DFT results

HSE12s run on BaPt3 (R-3m), (10-10) surface, 3.9 Å film finished: density of states within about 0.2 eV of the Fermi energy = 0.511 states/eV per atom
r2SCAN meta-GGA run on CaNiSi2(001) surface (Cmcm), slab thickness = 5.8 Å (remark: doubtful) finished: density of states within about 0.2 eV of the Fermi energy = 0.603 states/eV per atom
r²SCAN+SOC run on ZrAg5(110) surface (P4/mmm), slab thickness = 8.3 Å finished: density of states within about 0.2 eV of the Fermi energy = 0.573 states/eV per atom
MS-PBEl run on Ti2NbIn (Fm-3m) finished: density of states within about 0.2 eV of the Fermi energy = 0.845 states/eV per atom, average vF = 3.688 10⁵ m/s
HISS run on La4HfAs5 (I4) finished: density of states within about 0.2 eV of the Fermi energy = 0.177 states/eV per atom
DFT-LDA run on Ti4CoSn(101) surface (P4/mcc), slab thickness = 8.0 Å finished: density of states within about 0.2 eV of the Fermi energy = 1.386 states/eV per atom
HSE06 hybrid DFT run on TiCoPtGa, thin (100)-oriented layer, ca. 10 Å thick, outermost gallium exchanged for lead finished: density of states within about 0.2 eV of the Fermi energy = 0.518 states/eV per atom
HSE06 hybrid DFT run on Ca2RuZn6(0001) surface (P-3m1), slab thickness = 17.4 Å finished: density of states within about 0.2 eV of the Fermi energy = 0.386 states/eV per atom